Simulation summary

When Si: the Si(001) surface with 6 O added, structure 42682a is calculated with PBEsol, the energy relative to the starting structure is 0.12 eV.
We ran PBEsol on HfO2: polar orthorhombic HfO2 with 5 H added, in charge state +1, structure 84aa35 and found that its energy relative to the starting structure is 0.09 eV.